First-principles data

We ran HSE06 hybrid DFT on the (010) surface of LaCuO3 (Ama2) (19.0 Å film) and found that its calculated band gap Eg is 1.95 eV.

We ran HSE12 on a free-standing 2D crystal of AsSeCl (C2/m) (1 layer) and found that its calculated band gap Eg is 2.03 eV.

When BeCdSi2P4 (I-4) is calculated with PBEsol+D3, the calculated band gap Eg is 1.20 eV.

When MgCa3S2O2 (Cmmm) is calculated with HSE06 hybrid DFT, the calculated band gap Eg is 3.72 eV.